Calculated properties

Ta$_2$Si(100) surface [I4/mcm], 15.3 Å slab
functional: GGA-PBEsol
E$_{surf}$: 3.42 J m⁻²